{"compound": "AlN", "space_group": "F4̄3m, #216", "system": "zinc replacing aluminum at the intrinsic stacking fault on the (111) plane, defect charge of -1", "method": "PBEsol on rescaled r2SCAN geometries (VASP)", "remark": "not checked against measurements; uncertain by about 0.02 eV from the potential step across the fault", "dopant segregation energy at the site closest to the fault plane, taken from the side of the polar fault with the lower dopant energy, negative values meaning segregation is favored [eV]": 0.379, "minimum segregation energy over sites near the planar fault, for the side of the polar fault on which the defect has the lower energy, negative if bound to the fault [eV]": -0.003}
{"compound": "InP", "space_group": "F4̄3m, #216", "system": "Mn replacing In at the coherent twin interface with (111) twin plane, twinned by rotation, not reflection, net charge -1", "method": "HSE06 on r2SCAN geometries (VASP)", "remark": "not checked against measurements; a relaxation didn't converge; uncertain by about 0.005 eV from the potential step across the fault", "dopant segregation energy at the site closest to the fault plane, taken from the side of the polar fault with the lower dopant energy, negative values meaning segregation is favored [eV]": 0.003, "minimum segregation energy over sites near the planar fault, for the side of the polar fault on which the defect has the lower energy, negative if bound to the fault [eV]": 0.000}
{"compound": "Au", "space_group": "Fm3̄m, #225", "system": "lanthanum replacing gold at the intrinsic stacking fault on the (111) plane", "method": "PBEsol on rescaled r2SCAN geometries (VASP)", "remark": "not checked against measurements", "E_seg at the site nearest the fault plane, negative for binding [eV]": -0.103}
{"compound": "Hf", "space_group": "P6₃/mmc, #194", "system": "substitutional Au solute on the Hf site at the (0001) deformation fault (I2)", "method": "RPBE on r2SCAN geometries", "remark": "not checked against measurements", "E_seg at the site nearest the fault plane, negative for binding [eV]": -0.289}
{"compound": "ZrN", "space_group": "Fm3̄m, #225", "system": "Ta substituting for Zr at the cation-centred (111) coherent twin boundary", "method": "RPBE on r2SCAN geometries", "remark": "not checked against measurements", "E_seg at the site nearest the fault plane, negative for binding [eV]": -0.109}
{"compound": "RuAl", "space_group": "Pm3̄m, #221", "system": "Ru-site Nb at the (110) generalized stacking fault, at the energy maximum along the [001] slip path,", "method": "PBEsol on r2SCAN geometries", "remark": "not checked against measurements; the straight path's top, though a path that relaxes sideways is lower", "E_seg at the site nearest the fault plane, negative for binding [eV]": -0.293, "E_seg at the near-fault site favoured by r2SCAN but not by this method, negative for binding [eV]": -0.115}
{"compound": "NiAl", "space_group": "Pm-3m", "system": "Fe on Ni's site at the antiphase boundary on (112), with a shift of 1/2[11-1]", "method": "r²SCAN", "remark": "not checked against measurements", "E_seg at the site nearest the fault plane, negative for binding [eV]": -0.070}
{"compound": "Ir substituting for one Si atom in the outermost atomic layer of Si-terminated IrSi(011)", "system": "lattice parameters b < a < c", "method": "BEEF-vdW on rescaled rev-vdW-DF2 geometries", "remark": "the same calculation in rev-vdW-DF2 missed its lab check on pure metals; reference state: a whole plane shifted sideways, so it may depend on the slab's size", "ΔE_seg (this site minus the equivalent site at 4.5 Å depth) [eV]": -0.76}
{"compound": "CdSe", "space_group": "P6₃mc, #186", "system": "substitutional Ga solute on the Cd site at the (0001) deformation fault (I2), defect charge of +1", "method": "PBEsol on rescaled r2SCAN geometries (VASP)", "remark": "not checked against measurements; uncertain by about 0.01 eV from the potential step across the fault", "dopant segregation energy at the site closest to the fault plane, taken from the side of the polar fault with the lower dopant energy, negative values meaning segregation is favored [eV]": 0.019, "minimum segregation energy over sites near the planar fault, for the side of the polar fault on which the defect has the lower energy, negative if bound to the fault [eV]": -0.004}
{"compound": "Pt", "space_group": "Fm-3m", "system": "interstitial He at the coherent twin boundary on (111)", "method": "RPBE on r2SCAN geometries", "remark": "not checked against measurements", "ΔE_seg, most favourable site in the fault, negative values favouring segregation [eV]": -0.525}
{"compound": "Ta", "space_group": "Im3̄m, #229", "system": "Ta-site P at the energy barrier top for 1/2[11̄1] shear on (110)", "method": "PBEsol on r2SCAN geometries", "remark": "not checked against measurements", "E_seg at the site nearest the fault plane, negative for binding [eV]": -0.653}
{"compound": "HfN", "space_group": "Fm3̄m, #225", "system": "Cl substituting for N at the cation-centred (111) coherent twin boundary", "method": "PBEsol on r2SCAN geometries", "remark": "not checked against measurements; the reference site may not be converged", "E_seg at the site nearest the fault plane, negative for binding [eV]": -0.248}